Simulation summary

Formula  Space group  Case  Functional  Remark  Result  experimental value
ZrZnSb₂  Amm2  -  DFT-LDA  -  density of states within about 0.2 eV of the Fermi level 0.600 states/eV per atom  -
HfTa₂W₃  Cmm2  at the lattice parameters of TiTa₂W₃  HISS+SOC  -  density of states within about 0.2 eV of the Fermi level 0.650 states/eV per atom  -
AgHfPO5  C2/c  -  evGW@r2SCAN  -  computed band gap 5.84 eV  -
PdS₂Cl₆  P1̄  under an applied pressure of 4 GPa  r2SCAN+D3(BJ)  -  lowest optical phonon at the zone centre (negative if imaginary) 66.19 cm⁻¹  -
SrScAgS₃  Cmcm  -  MS0  -  volume 21.6 Å³/atom  -
Hg₄SSeTe₂  I4̄2m  -1.2% axial strain in the [110] direction  PBEsol0+SOC  -  energy relative to the unstrained cell 0.785 meV/atom; uniaxial stress, positive in tension -0.669 GPa  -
ordered AlAs₀.₂₅P₀.₇₅  Amm2  -  HLE17  -  electron effective mass 0.37 m_e  -
YSeCl  F-43m  -  vdW-DF-C09  -  computed smallest direct gap 2.354 eV  -
KGaS₃  Cmc2₁  -  PET-OMAD-S (machine-learned potential)  -  volume 24.4 Å³/atom  -
BaZn3Al4  P4/mmm  on the lattice of CaZn3Al4  DFT (PBEsol)  -  density of states within about 0.2 eV of the Fermi level 0.315 states/eV per atom  -
CoMo3  Immm  +0.5% uniaxial strain along [001]  r2SCAN meta-GGA  without LO-TO splitting  highest zone-center phonon 255 cm-1  -
Ca₄PdPtAu₂P₄  Imm2  -  r2SCAN+SOC  doubtful  density of states within about 0.4 eV of the Fermi level 0.258 states/eV per atom  -
Ca₂GeSiN₄  I4̄  -  optB88-vdW  -  electron effective mass 0.36 m_e  -
BaLa₂Ga₃  P4/mmm  -  r2SCAN meta-GGA  -  volume 29.0 Å³/atom  -
TiCrN₂  P4/mmm  -  MACE-MPA-0 (machine-learned potential)  doubtful: the cell and its end members may not have kept one structure  energy of mixing from TiN and CrN in the Fm-3m structure 5.821 meV/atom  -
HfGeO₄  Cmmm  biaxially strained by +2% in the (001) plane  MACE-MPA-0 (machine-learned potential)  without LO-TO splitting  highest zone-center phonon 728 cm-1  -
SrRu₂SiP  I4mm  -  LAK  -  density of states within about 0.4 eV of the Fermi level 0.430 states/eV per atom  -
Lu₃ScB₈  P6/mmm  biaxially strained by +1% in the (112̄0) plane  HSE06 hybrid DFT  -  density of states within about 0.4 eV of the Fermi level 0.224 states/eV per atom; energy relative to the unstrained cell 3.228 meV/atom; mean in-plane stress, positive in tension 4.615 GPa  -
ordered Hg₀.₂₅Cd₀.₇₅S  R3m  at the lattice parameters of HgZn₃S₄  r2SCANh  -  computed band gap 1.82 eV  -
HfW₂N₂  Immm  -  r2SCAN+rVV10  -  density of states within about 0.2 eV of the Fermi level 0.338 states/eV per atom  -
Ge₂C  I4̄m2  -  r2SCAN meta-GGA  -  density 5.782 g/cm³; mean distance to the nearest neighbour 2.097 Å; lattice constant a 3.479 Å; lattice constant c 14.93 Å; mean distance from the C site to its 4 nearest neighbours 2.052 Å  -
In5Al2GaN8  Cm  -  HISS  -  computed band gap 2.23 eV  -
In₂Ga₃AlP₆  P4̄m2  -  r2SCAN meta-GGA  -  hole mass (harmonic mean over directions) 0.249 m_e  -
YVO₄  Cmcm  -  HSE06+BSE  -  binding energy of the lowest direct exciton 1.452 eV; energy of the lowest bright exciton 3.653 eV; refractive index at 589 nm with excitons 2.021  YVO4 (zircon type, I41/amd): refractive index = 1.98 (at 589 nm, synthetic)